Computed values

Crystal & Space group & System & Theory & Remark & Result \\
\hline
ordered Cd$_{0.5}$Zn$_{0.5}$SnO$_{2}$ & Pmm2, no. 25 & at 6 gigapascals & LDA & - & theoretical band gap 0.0 eV \\
Te$_{2}$SO$_{9}$ & Cmmm, no. 65 & at 4 gigapascals & PBE & - & lattice constant a 7.044 Å; lattice constant b 11.89 Å; lattice constant c 3.759 Å; density 4.548 g/cm³; mean distance to the nearest neighbour 1.786 Å; shortest distance from Te to its first shell of neighbours 1.879 Å \\
CaAl2HfO6 & P4/mmm & - & MS2 & - & theoretical smallest direct gap 3.109 eV \\
BiZnK$_{4}$As & R3m, no. 160 & biaxially strained by -1% in the (10$\bar{1}$0) plane & PBE & without LO-TO splitting & highest zone-center phonon 291 cm-1 \\
VBiC$_{2}$ & P6$_{3}$mc, no. 186 & - & r²SCAN+rVV10 & doubtful: the gap is so narrow that the bands may be inverted & hole mass (harmonic mean over directions) 0.443 m_e \\
RuTiTe & F$\bar{4}$3m, no. 216 & biaxially strained by +3% in the (111) plane & rSCAN & - & volume 20 Å³/atom \\
ordered NaTa$_{0.5}$Nb$_{0.5}$O$_{3}$ & P4/mmm, no. 123 & biaxially strained by -1% in the (001) plane & PBE & - & energy relative to the unstrained cell 3.957 meV/atom; mean in-plane stress, positive in tension -4.967 GPa \\
tin diselenide (SnSe$_{2}$) & - & isolated sheet & PBE & - & ionization potential 6.0 eV \\
ordered Sn$_{0.5}$Si$_{1.5}$GeC & Cmm2, no. 35 & - & SCAN & doubtful: it includes the strain energy of another functional's geometry & formation energy 0.4 eV/atom \\
Hf5CN4 & R-3m & -2.4% biaxial strain in the (0001) plane & PBEsol & - & volume 11 Å³/atom \\
GeSe & Fm-3m & on the lattice of SnSe & r2SCAN & - & shear modulus (Hill average) 28.78 GPa; Young's modulus (Hill average) 61.60 GPa; elastic constant C11 63.99 GPa; elastic constant C12 3.81 GPa; elastic constant C44 27.95 GPa \\
BiNaSe$_{2}$ & R3m, no. 160 & - & MACE-MPA-0 (machine-learned potential) & - & lowest optical phonon at the zone centre (negative if imaginary) 42.23 cm⁻¹ \\